Simulation summary

formula	space group	method	result
O2RbTm	R-3m	PBEsol+SOC	density of states within about 0.2 eV of the Fermi level 1.479 states/eV per atom; largest spin moment on one atom 1.636 μB; largest orbital moment on one atom, in size 2.758 μB
LaSi3Sr	Cmcm	optB88-vdW	density of states within about 0.2 eV of the Fermi level 0.547 states/eV per atom